| Crystal | System | Theory | Remark | Initial-state ΔBE(Zn 1s) vs. the Zn mean in the defect-free film [eV] | Change in the atom's initial-state Zn 1s binding energy on introducing the defect [eV] |
|---|---|---|---|---|---|
| low-density amorphous InGaZnO₄ (4.75 g/cm³) | Zn atom (bonded to 3 O; to 4 O without the defect; 2.28 Å from the defect) at an O vacancy (charge +2; the missing O was bonded to 1 In and 3 Zn; nearest metals In at 2.0 Å, Zn at 2.0 Å, Zn at 2.3 Å, Zn at 3.1 Å and Zn at 3.2 Å) | r2SCAN | not checked against measurements; a learned potential made the glass; without the cell's charged background, about 0.2 eV higher per unit of positive charge; with the core hole its sign may differ | 1.14 | 0.93 |